## zinc-blende indium phosphide, P_{In}–O_{P} center, charge state +1, C_3v symmetry
HSE06 at r2SCAN's lattice results
remark: further local modes may be missing
mean distance from O to 3 In neighbours (for the defect's O, 64-site cell, one k-point): 2.167 Å
mean distance from P to 3 P neighbours (for the defect's P, 64-site cell, one k-point): 2.268 Å